First-principles data

Compound & Space group & Theory & net magnetization [Bohr magnetons per atom] \\
\hline
ilmenite-type manganese metagermanate & - & r2SCAN & 0.00 \\
EuTa$_{3}$Se$_{6}$ & #182 & r2SCAN & 0.68 \\